Within GGA-PBEsol, chalcopyrite ZnGeP2 in I-42d (-1% biaxial strain in the (110) plane) is found to have a me* of 0.36 m₀. Cs4CdSc2Cl12 in R-3m was studied in GGA-PBEsol (remark: doubtful), where its me* equals 1.87 m₀.